{"formula": "SiO2", "sg": "P6222", "xc": "LDA", "ΔE (vs. Pna21 phase) [meV/atom]": 2.13}
{"formula": "Al2O3 (alumina)", "sg": "R3m, #160", "xc": "PBE+D3", "remark": "doubtful: it includes the strain energy of another functional's geometry", "ΔE (vs. Pna21 phase) [meV/atom]": 75.52}
{"formula": "chalcopyrite magnesium silicon nitride", "xc": "CHGNet 0.3.0 (machine-learned potential)", "ΔE (vs. Pna21 phase) [meV/atom]": 22.71}
{"formula": "Sc2O3 (scandium oxide)", "sg": "C2/m, #12", "xc": "r2SCAN", "ΔE (vs. Pna21 phase) [meV/atom]": -13.69}